Task: estimate the r2SCAN result for Mo2Nb4Ta3 (C2/m, #12).
Answer: electron occupation of the 5d subshell per tantalum atom 3.9, normalized first moment of the occupied Ta 5d projected density of states about E_F -1.84 eV, electron occupation of the 4d subshell per niobium atom 4.3, normalized first moment of the occupied Nb 4d projected density of states about E_F -1.74 eV, electron occupation of the 4d subshell per molybdenum atom 5.3 and normalized first moment of the occupied Mo 4d projected density of states about E_F -2.04 eV

Task: estimate the r2SCAN result for MnNi4Cu (P21/m).
Answer: electron occupation of the 3d subshell per manganese atom 5.7, normalized first moment of the occupied Mn 3d projected density of states about E_F -2.70 eV, electron occupation of the 3d subshell per nickel atom 8.8, normalized first moment of the occupied Ni 3d projected density of states about E_F -2.04 eV, electron occupation of the 3d subshell per copper atom 9.7 and normalized first moment of the occupied Cu 3d projected density of states about E_F -3.20 eV

Q: What does r2SCAN give for LaIrSn3 (I4mm)?
A: The electron occupation of the 5s subshell per tin atom is 1.4, the normalized first moment of the occupied Sn 5s projected density of states about E_F is -7.72 eV, the electron occupation of the 5p subshell per tin atom is 2.6 and the normalized first moment of the occupied Sn 5p projected density of states about E_F is -3.39 eV.

Q: What does r2SCAN+U give for VSrO3 (Cmcm, #63)?
A: The electron occupation of the 3d subshell per vanadium atom is 3.0, the mean energy of the filled vanadium 3d states measured from the valence band edge is -3.50 eV, the electron occupation of the 2p subshell per oxygen atom is 5.0 and the mean energy of the filled oxygen 2p states measured from the valence band edge is -3.81 eV.

Q: What does r2SCAN give for CaAu3In2 (P6/mmm)?
A: The electron occupation of the 5d subshell per gold atom is 9.7, the normalized first moment of the occupied Au 5d projected density of states about E_F is -4.89 eV, the electron occupation of the 5s subshell per indium atom is 1.3, the normalized first moment of the occupied In 5s projected density of states about E_F is -6.21 eV, the electron occupation of the 5p subshell per indium atom is 2.6 and the normalized first moment of the occupied In 5p projected density of states about E_F is -3.58 eV.

Task: estimate the r2SCAN result for AgIr5La8 (I-4, #82).
Answer: electron occupation of the 4d subshell per silver atom 9.7 and normalized first moment of the occupied Ag 4d projected density of states about E_F -5.60 eV

Q: What does r2SCAN give for Ag4Y3 (I4/mmm, #139)?
A: The electron occupation of the 4d subshell per yttrium atom is 2.2, the normalized first moment of the occupied Y 4d projected density of states about E_F is -1.65 eV, the electron occupation of the 4d subshell per silver atom is 9.8 and the normalized first moment of the occupied Ag 4d projected density of states about E_F is -5.11 eV.

Q: What does r2SCAN+rVV10 give for KTl2LaCl6 (P21/c)?
A: The electron occupation of the 4f subshell per lanthanum atom is 0.2, the mean energy of the filled lanthanum 4f states measured from the valence band edge is -1.31 eV, the electron occupation of the 3p subshell per chlorine atom is 5.5 and the mean energy of the filled chlorine 3p states measured from the valence band edge is -1.59 eV.

Task: estimate the r2SCAN result for Am2ZnBaS5 (I4/mcm, #140).
Answer: electron occupation of the 5p subshell per barium atom 6.0, normalized first moment of the occupied Ba 5p projected density of states about E_F -12.55 eV, electron occupation of the 3d subshell per zinc atom 10, normalized first moment of the occupied Zn 3d projected density of states about E_F -6.83 eV, electron occupation of the 6d subshell per americium atom 2.0 and electron occupation of the 5f subshell per americium atom 6.4

Q: What does r2SCAN give for Ir6Bi4O19 (I23, #197)?
A: The electron occupation of the 2p subshell per oxygen atom is 4.9 and the normalized first moment of the occupied O 2p projected density of states about E_F is -4.56 eV.

Task: estimate the r2SCAN result for Ni2CuTe4 (Fd-3m, #227).
Answer: electron occupation of the 3d subshell per copper atom 9.7, normalized first moment of the occupied Cu 3d projected density of states about E_F -3.13 eV, electron occupation of the 3d subshell per nickel atom 8.8, normalized first moment of the occupied Ni 3d projected density of states about E_F -2.55 eV, electron occupation of the 5s subshell per tellurium atom 1.9 and normalized first moment of the occupied Te 5s projected density of states about E_F -11.92 eV

Q: What does r2SCAN give for Pd4MnMg2Sb (R-3m, #166)?
A: The electron occupation of the 3d subshell per manganese atom is 5.4, the normalized first moment of the occupied Mn 3d projected density of states about E_F is -3.40 eV, the electron occupation of the 4d subshell per palladium atom is 9.5, the normalized first moment of the occupied Pd 4d projected density of states about E_F is -3.33 eV, the electron occupation of the 5s subshell per antimony atom is 1.6 and the normalized first moment of the occupied Sb 5s projected density of states about E_F is -10.27 eV.

Q: What does r2SCAN+U give for PbMnF4 (C2/c)?
A: The electron occupation of the 6s subshell per lead atom is 1.9, the mean energy of the filled lead 6s states measured from the valence band edge is -5.93 eV, the electron occupation of the 6p subshell per lead atom is 0.7, the mean energy of the filled lead 6p states measured from the valence band edge is -4.78 eV, the electron occupation of the 3d subshell per manganese atom is 5.1 and the mean energy of the filled manganese 3d states measured from the valence band edge is -1.71 eV.

Q: What does r2SCAN give for Ta2NbZn (P21/m)?
A: The electron occupation of the 5d subshell per tantalum atom is 4.1, the normalized first moment of the occupied Ta 5d projected density of states about E_F is -1.84 eV, the electron occupation of the 4d subshell per niobium atom is 4.6, the normalized first moment of the occupied Nb 4d projected density of states about E_F is -1.80 eV, the electron occupation of the 3d subshell per zinc atom is 9.9 and the normalized first moment of the occupied Zn 3d projected density of states about E_F is -7.35 eV.

Task: estimate the r2SCAN result for Co9HfY2 (R-3m, #166).
Answer: electron occupation of the 4d subshell per yttrium atom 2.4, normalized first moment of the occupied Y 4d projected density of states about E_F -2.49 eV, electron occupation of the 5d subshell per hafnium atom 3.0, normalized first moment of the occupied Hf 5d projected density of states about E_F -2.70 eV, electron occupation of the 3d subshell per cobalt atom 7.8 and normalized first moment of the occupied Co 3d projected density of states about E_F -2.56 eV

Q: What does r2SCAN give for Ag5Ca2 (Ibam, #72)?
A: The electron occupation of the 4d subshell per silver atom is 9.9 and the normalized first moment of the occupied Ag 4d projected density of states about E_F is -4.96 eV.

Task: estimate the r2SCAN result for GaScO3 (R-3, #148).
Answer: electron occupation of the 2p subshell per oxygen atom 5.0 and mean energy of the filled oxygen 2p states measured from the valence band edge -1.82 eV

Task: estimate the r2SCAN result for Cs3KAu4 (Pmmm).
Answer: electron occupation of the 5p subshell per cesium atom 6.0, mean energy of the filled cesium 5p states measured from the valence band edge -8.88 eV, electron occupation of the 3p subshell per potassium atom 6.0, mean energy of the filled potassium 3p states measured from the valence band edge -14.25 eV, electron occupation of the 5d subshell per gold atom 9.9 and mean energy of the filled gold 5d states measured from the valence band edge -2.51 eV

Task: estimate the r2SCAN+U+rVV10 result for Fe2TeO3Cl2 (P2_1/m, #11).
Answer: electron occupation of the 5p subshell per tellurium atom 1.9, mean energy of the filled tellurium 5p states measured from the valence band edge -5.24 eV, electron occupation of the 3p subshell per chlorine atom 5.6 and mean energy of the filled chlorine 3p states measured from the valence band edge -2.86 eV

Task: estimate the r2SCAN result for GaCo2Ge (P4/mmm, #123).
Answer: electron occupation of the 3d subshell per cobalt atom 8.0, normalized first moment of the occupied Co 3d projected density of states about E_F -1.97 eV, electron occupation of the 4s subshell per gallium atom 1.1, normalized first moment of the occupied Ga 4s projected density of states about E_F -7.84 eV, electron occupation of the 4p subshell per gallium atom 2.4 and normalized first moment of the occupied Ga 4p projected density of states about E_F -4.74 eV

Q: What does r2SCAN give for ZnPt3Ti2 (C2/m, #12)?
A: The electron occupation of the 3d subshell per titanium atom is 2.9, the normalized first moment of the occupied Ti 3d projected density of states about E_F is -2.46 eV, the electron occupation of the 5d subshell per platinum atom is 9.0, the normalized first moment of the occupied Pt 5d projected density of states about E_F is -4.21 eV, the electron occupation of the 3d subshell per zinc atom is 10 and the normalized first moment of the occupied Zn 3d projected density of states about E_F is -7.72 eV.

Task: estimate the r2SCAN result for K2ZnZr2F12·6H2O (P2_1/c, #14).
Answer: electron occupation of the 2p subshell per oxygen atom 5.1, mean energy of the filled oxygen 2p states measured from the valence band edge -3.46 eV, electron occupation of the 1s subshell per hydrogen atom 0.3, mean energy of the filled hydrogen 1s states measured from the valence band edge -6.51 eV, electron occupation of the 2p subshell per fluorine atom 5.6 and mean energy of the filled fluorine 2p states measured from the valence band edge -2.58 eV

Q: What does r2SCAN give for NaCsSiF6 (P312, #149)?
A: The electron occupation of the 5p subshell per cesium atom is 6.0, the mean energy of the filled cesium 5p states measured from the valence band edge is -3.99 eV, the electron occupation of the 3p subshell per silicon atom is 0.6, the mean energy of the filled silicon 3p states measured from the valence band edge is -3.67 eV, the electron occupation of the 2p subshell per fluorine atom is 5.7 and the mean energy of the filled fluorine 2p states measured from the valence band edge is -1.63 eV.

Q: What does r2SCAN+rVV10 give for ScCeBa3S6 (R-3c, #167)?
A: The electron occupation of the 5p subshell per barium atom is 6.0, the mean energy of the filled barium 5p states measured from the valence band edge is -13.43 eV, the electron occupation of the 5d subshell per cerium atom is 1.9, the electron occupation of the 4f subshell per cerium atom is 1.2, the mean energy of the filled cerium 4f states measured from the valence band edge is -0.35 eV and the electron occupation of the 3d subshell per scandium atom is 1.6.